First-principles data

We ran r2SCAN on the (11-20) surface of Mg2Cd3S4Te in R3m (8.3 Å film) and found that its E_vac − E_VBM is 5.98 eV.
We ran AM05 on the (11-20) surface of ScInS2 in P63/mmc (3.7 Å film) and found that its E_vac − E_VBM is 5.47 eV.